First-principles data

N dangling bond (backed by two Si) near the interface of SiO2 on Si3N4 (model 2), at a depth of 2.9 Å in amorphous Si₃N₄ from interface 2 by TASK (remark: one site in one model; the glass itself may hold the carrier; the same calculation in HSE06 missed its lab check) → ε(0/-1) − E_VBM, a-Si₃N₄ 0.46 eV